At the PBE level, the (11-20) surface plane of rhombohedral In2Ga3As5 (R3m) (8.4 Å thick) shows an ionization energy of 4.94 eV. At the HSE06@PBE level, a free-standing 2D crystal of hexagonal InS (P6_3/mmc) (4-layer) shows an ionization energy of 6.34 eV. According to HSE06@PBE, the (001) surface plane of B1 CaSe (8.9 Å thick) has an ionization energy of 5.38 eV. At the HSE06@PBE level, the (11-20) surface plane of rhombohedral MgSnSSe (R3m) (3.9 Å thick) shows an ionization energy of 5.69 eV. According to RPBE+D3, a (110) slab of GaSb (with a thickness of about 9 Å) has an ionization energy of 4.47 eV. At the PBE0@PBE level, the (010) surface of Mg2SnO4 (Pbam) (9.8 Å film) shows an ionization energy of 8.37 eV. According to HSE06@PBE, the (0001) surface plane of beta-Ge3N4 (7.7 Å thick) has an ionization energy of 6.80 eV. At the LAK level, a free-standing 2D crystal of Bi2Br2ClI3 (remark: doubtful) shows an ionization energy of 7.05 eV. According to optB86b-vdW, the (010) surface plane of monoclinic Ga3AlS6 (Cm) (7.3 Å thick) (remark: doubtful: the cells may differ in a second way, such as a distortion that only some of them made, so their differences needn't come from the stated change) has an ionization energy of 5.65 eV. According to LDA, the (11-20) surface plane of rhombohedral InGaAsBi (R3m) (13.2 Å thick) has an ionization energy of 4.62 eV. According to PW91, a free-standing 2D crystal of HfSSe (remark: doubtful) has an ionization energy of 6.58 eV. According to PBE+D3(BJ), a sheet of ZrMo2O8 (P-3m1) (1 layer) has an ionization energy of 8.81 eV.